First-principles data

| Compound | Symmetry | Theory | Magnetic moment [μB/atom] |
|---|---|---|---|
| CaGa2P2 | P63/mmc | r²SCAN+rVV10 | 0.00 |
| In2Ti5N3 | R-3m | GGA-PBEsol | 0.00 |